Simulation summary

DD-r2SCAN predicts that Ga on Mg's site in MgO [Fm-3m] (net spin 1 μB at charge 0 and 0 μB at charge -1) (remark: one charge is never the lowest (negative U); such barriers missed their lab check, and real ones can be far lower) has a ΔEb for e⁻ capture (Marcus), initial charge state 0 of 0.02 eV. DFT-r2SCAN predicts that substitutional silver on the hafnium site (Ag_Hf) in ordered Hf0.5Zr0.5O2 [Pc] (N↑ − N↓ equivalent to 1 μB at q = -2 and 0 μB at q = -3) (remark: the host also self-traps holes; such barriers missed their lab check, and real ones can be far lower) has a Marcus hole-capture barrier, q = -3 of 0.46 eV.